r²SCAN+rVV10//rev-vdW-DF2 predicts that the reaction W(CH3NCH2)(N(CH3)2)* → W(N(CH3)2)* + CH3NCH2* on Si-terminated tetragonal WSi2(112) (remark: the same calculation in rev-vdW-DF2 missed its lab check; a much lower path may exist; an earlier saddle may be higher) has an activation energy from the adsorbed reactant of 1.34 eV.

r²SCAN + defect scattering theory predicts that Al₃Lu [Pm3̄m] (remark: not checked against measurements) has a ρ0 per at.% excess Al (dilute limit, Lu vacancies) of 16.7 uOhm cm.

r²SCAN+rVV10 gives the reaction RuO4 → RuO3* + O* on bare (010) surface plane of NiSi (Pnma indexing, shortest cell edge along b) (1.13 nm² of surface per supercell) (remark: this method missed its lab check on barriers; a higher saddle may lie on the way; a structure isn't fully relaxed; other bonds change too; the slab has a lower form) an apparent activation energy relative to the separated reactants of -8.03 eV and a largest local barrier along the path, from an on-path minimum of 0.03 eV.

HSE06 (partly with r²SCAN force constants) + T-matrix and Boltzmann transport predicts that indium-site magnesium in IGZO [R3m] (ordered cell, q = -1, no phonon-electron scattering, n_def = 1e20 cm⁻³, isotropic average) (remark: the same calculation in r2SCAN missed its lab check on dopants that give free carriers; the defect's scattering is probably a little low; the real, disordered material conducts heat much less well; probably a little high, from the phonon mesh) has a relative decrease in lattice thermal conductivity κL at 300 K of 8.2 % and an additional thermal resistivity at 300 K of 3.5 m K/kW.

r²SCAN+rVV10 predicts that the etch step (*O)3Si(OCH3) + HCl(g) → (*O)3SiCl + CH3OH(g) (HCl replacing OCH3) on (101) surface of α-cristobalite SiO₂ with a single-silanol density of 4.9 nm⁻² (simulation box with 1.63 nm² in-plane area) has a Δμ⊥ per cell (outward positive, post-step minus pre-step surface, any gas product gone) of -0.18 e Å.

r2SCAN predicts that the C40-VSi₂(0001)/Cl (7 nm⁻²)/C40-VSi₂(0001) structure (bottom-to-top order, close-packed directions parallel) (remark: an idealized interface) has a chlorine net Bader charge per unit area of -5.0 e/nm².

HSE06 predicts that Si dangling bond (two Si and one O back bonds) near the interface of HfO₂ on Si(001) with a SiO₂ interlayer (0.5 Å into the Si from interface 4, the lower (001) face of Si against SiO2, total charge 0, reaction: Si• + H2O → Si-OH + H) (remark: one path at one site in one model; the released atom ends up bonded, not free; not checked against measurements) has a reverse activation energy of 1.61 eV.

HSE06 ΔSCF on r²SCAN geometries gives the nearest metal to an H on metal at an O vacancy holding one H (charge +1) in amorphous In-Ga-Zn-O (In:Ga:Zn = 4:1:1) (remark: not checked against measurements; a learned potential made the glass; some sites include a lasting rearrangement of the glass) a 1σ spread of the In 3d core-level binding-energy shift over 8 sites where that atom is In of 0.20 eV.